Calculated properties

At the AM05 level, LaBiAl2O6 (Imm2) (+1.5% [100] uniaxial strain) shows a theoretical band gap Eg of 3.47 eV. At the BLYP level, SrGaAlS4 (P4/nbm) shows a conduction-band effective mass of 0.41 mₑ.